Cd4OF6 (space group P42/nmc, no. 137), neutral vacant fluorine site (Vac(F)) (site 1 of 2), 44-atom cell, from the pure elements by SevenNet-0+D3(BJ) (machine-learned potential) => ΔEf 3.13 eV
SrMg2In6 (space group Immm, no. 71), neutral vacant strontium site (Vac(Sr)), 36-atom cell, from the pure elements by r²SCAN+D3(BJ) => ΔEf 2.62 eV
InGa5P3Sb3 (space group P1, no. 1), neutral indium self-interstitial (In(i)), 24-atom cell, from the pure elements by DFT (LDA) (remark: doubtful: it includes the strain energy of another functional's geometry) => ΔEf 1.68 eV
Ca2InBi5 (space group I4/mmm, no. 139), neutral indium self-interstitial (In(i)), 32-atom cell, from the pure elements by r²SCAN+D3(BJ) => ΔEf 1.46 eV
Zr4RuPd (space group P4/mmm, no. 123), neutral vacant zirconium site (Vac(Zr)) (13-fold site), 24-atom cell, from the pure elements by rVV10 (remark: doubtful: it includes the strain energy of another functional's geometry) => ΔEf 3.56 eV
CuInTe2 (space group R3m, no. 160), neutral antisite indium on the copper sublattice (In(Cu)), 28-atom cell, from the pure elements by SevenNet-l3i5 (machine-learned potential) => ΔEf -0.14 eV
Ba3CaSn2O9 (space group P-3m1), neutral Ba vacancy (site 1 of 2), 30-atom cell, from the pure elements by AM05 (remark: doubtful: it includes the strain energy of another functional's geometry) => ΔEf 9.33 eV
LaY2Cu2Al7 (space group C2/m, no. 12), neutral antisite lanthanum on the yttrium sublattice (La(Y)), 36-atom cell, from the pure elements by DFT-PBEsol => ΔEf 0.39 eV
ordered Mg0.5Zn0.5Sc (space group P4/mmm, no. 123), neutral vacant magnesium site (Vac(Mg)), 32-atom cell, from the pure elements by DFT-HSE06 (remark: doubtful: it includes the strain energy of another functional's geometry) => ΔEf 1.73 eV
ordered Ga0.25Al0.75As0.75Sb0.25 (space group P3m1, no. 156), neutral vacant arsenic site (Vac(As)) (next to 3 Al and 1 Ga), 32-atom cell, from the pure elements by DFT-PBEsol => ΔEf 3.53 eV
Cs3RbCu2P2 (space group Pm), neutral Cu-on-P antisite (10-fold site), 32-atom cell, from the pure elements by DFT-r2SCAN => ΔEf 3.75 eV
Zr3W3Al2C4 (space group P3m1, no. 156), neutral antisite tungsten on the zirconium sublattice (W(Zr)) (site 3 of 3), 48-atom cell, from the pure elements by DFT-PBEsol => ΔEf 2.48 eV
PbCdSn2Se4 (space group P-1, no. 2), neutral copper in an interstitial position (Cu(i)), 32-atom cell, from the pure elements by r²SCAN+rVV10+SOC (remark: doubtful: it includes the strain energy of another functional's geometry) => ΔEf 1.26 eV
Pt3NiAl5 (space group P3m1), neutral Ni interstitial, 36-atom cell, from the pure elements by PET-OMat-S (machine-learned potential) => ΔEf -1.16 eV
VW4Ge2Si8 (space group Fmm2, no. 42), neutral vacant tungsten site (Va(W)) (next to 1 Ge and 9 Si), 45-atom cell, from the pure elements by DFT-PBEsol => ΔEf 3.29 eV
PdAu6 (space group P4/mmm, no. 123), neutral palladium self-interstitial (Pd(i)), 28-atom cell, Au-rich by WC (remark: doubtful: it includes the strain energy of another functional's geometry) => ΔEf -1.82 eV
TiNi3Si4 (space group Pm, no. 6), neutral vacant titanium site (Vac(Ti)), 32-atom cell, from the pure elements by mBEEF (remark: doubtful: it includes the strain energy of another functional's geometry) => ΔEf 2.34 eV
MgTiPdIn (space group P4mm), neutral Ti-on-In antisite, 32-atom cell, from the pure elements by r²SCAN+SOC (remark: doubtful: it includes the strain energy of another functional's geometry) => ΔEf 0.28 eV
LuFe2 (space group P63/mmc, no. 194), neutral vacant lutetium site (Vac(Lu)), 36-atom cell, Fe-rich by PET-OMat-S (machine-learned potential) => ΔEf 2.04 eV
K2As3 (space group Fmmm, no. 69), neutral vacant arsenic site (Vac(As)) (site 1 of 2), 30-atom cell, K-rich by DFT (LDA) (remark: doubtful: it includes the strain energy of another functional's geometry) => ΔEf 0.45 eV
ordered Sn0.25Ge0.1875Si0.5625 (space group Pm, no. 6), neutral vacant germanium site (Vac(Ge)) (next to 2 Ge, 1 Si and 1 Sn), 32-atom cell, from the pure elements by DFT (LDA) (remark: doubtful: it includes the strain energy of another functional's geometry) => ΔEf 1.72 eV
Ta4CN (space group C2/m, no. 12), neutral nitrogen self-interstitial (N(i)), 36-atom cell, from the pure elements by PET-OMat-S (machine-learned potential) => ΔEf -1.33 eV
ZrPd6Zn (space group P4/mmm, no. 123), neutral vacant palladium site (Vac(Pd)) (site 2 of 2), 32-atom cell, from the pure elements by optPBE-vdW (remark: doubtful: it includes the strain energy of another functional's geometry) => ΔEf 1.41 eV
CoC4N2H8O4 (space group C2/m, no. 12), neutral hydrogen self-interstitial (H(i)), 38-atom cell, from the pure elements by SCAN+rVV10 (remark: doubtful: it includes the strain energy of another functional's geometry) => ΔEf 1.12 eV